DFT results

Meep, on r2SCAN predicts that the barium osmium iridium phosphide BaOsIrP2 (I-4m2) has a 248 nm extinction ratio as a wire-grid polarizer of 32.8 dB and a transmittance of the wire-grid polariser at a wavelength of 248 nm of 45 %.

r2SCAN+U gives MgSi(BO3)2 (R-3) a B_0 of 179 GPa.